Compound  Space group  Case  Method  Theoretical band gap [eV]
HfTaMn<sub>2</sub> (110) surface  P4/mmm  8.7 Å film  PBEsol+DMFT  0.00